Calculated properties

Compound; System; Theory; Remark; Slab deformation energy [eV]; Adsorbate preparation energy [eV]; Interaction energy between the distorted adsorbate and distorted surface [eV]; Nonlocal correlation contribution to the adsorption energy (dispersion) [eV]
EtOH adsorbed on amorphous SiO2 with 4.1 F per nm²; coverage 0.69 per nm², intact; r2SCAN+rVV10; "one small patch, and a learned potential made the glass; the surface is metastable, as it has a lower form"; 0.04; 0.00; -0.57; -0.32